First-principles data

Compound; Symmetry; System; Method; Remark; Result
ScGaAlInN4; Pm; -; HSE06; -; "calculated largest gap near EF 2.973 eV; calculated highest occupied to lowest unoccupied eigenvalue gap 2.973 eV"
FePt3; P63/mmc; -; r²SCAN; -; calculated band gap 0.00 eV
Sr3Ni4Sb4; I-42m; La substituting for Sr, 1 in 9; HSEsol; -; electronic density of states near the Fermi level (within about 0.4 eV) 0.422 states/eV per atom
Hf3Cu; P4/mmm; (110) surface, 11.0 Å film; rev-vdW-DF2; -; electronic density of states near the Fermi level (within about 0.2 eV) 1.216 states/eV per atom
Pd2Au6Al; C2/m; (110) surface, 8.7 Å film; HSE06; -; electronic density of states near the Fermi level (within about 0.2 eV) 0.324 states/eV per atom
BaGaAl; P-6m2; -; r²SCAN; -; "cell parameter a 4.472 Å; unit cell dimension c 5.201 Å; mass per unit volume 4.315 g cm⁻³; average distance from each atom to its closest neighbor 2.943 Å; separation of the closest pair of atoms 2.582 Å"
MgWRh6; P4/mmm; V substituting for W, 1 in 4; r²SCAN+SOC; doubtful: it includes the strain energy of another functional's geometry; substitutional energy -0.27 eV
KCaAs; P4/nmm; (100) surface, 10.1 Å film; r²SCAN; -; VBM depth below vacuum 3.27 eV
D019 YAl3; P63/mmc; Ga substituting for Al, 1 in 18; PBEsol; -; electronic density of states near the Fermi level (within about 0.4 eV) 0.340 states/eV per atom
PtNi2; -; thin film exposing the (001) face, thickness: approx. 11 Å; r²SCAN; -; "electronic density of states near the Fermi level (within about 0.2 eV) 1.077 states/eV per atom; spin polarisation in the vicinity of the Fermi level -77.92 %; largest on-site spin moment 0.954 μ_B"
LaPTe; Pnma; (010) surface, 8.0 Å film; HSEsol; doubtful: it includes the strain energy of another functional's geometry; surface energy σ 0.80 J/m2
Ti7Cu3Al4; P4mm; -; LAK; doubtful: it includes the strain energy of another functional's geometry; ΔEf -0.25 eV/atom